| Formula | System | Functional | Remark | Average bond length for the stretching mode [Å] |
|---|---|---|---|---|
| SiO$_{2}$(101) (α-cristobalite, 4.9 single silanols/nm²) | band of the antisymmetric Hf-Cl stretch of Cl bonded to Hf (one mode per cell) at the reacting site after the step Zr-O-H* + HfCl4 → Zr-O-HfCl3* + HCl (earlier: ZrCl4 binds at O-H and loses Cl as HCl, then H2O replaces the grafted group's Cl with OH, releasing HCl (three times)), 1.6 nm² per periodic cell | GGA-PBEsol | the product may have lower forms | 2.402 |
| InGaZnO$_{4}$ (amorphous, surface OH: 6.9 nm⁻²) | band of the Zr-O stretch of O bonded to two Zn and Zr (one mode per cell) at the reacting site before the step O-ZrCl3* + H2O → O-ZrCl2(OH)* + HCl (earlier: ZrCl4 binds at O-H and loses Cl as HCl), 1.2 nm² per periodic cell | rev-vdW-DF2 | one small patch, and a learned potential made the glass; other bonds also changed, which the equation doesn't show | 1.936 |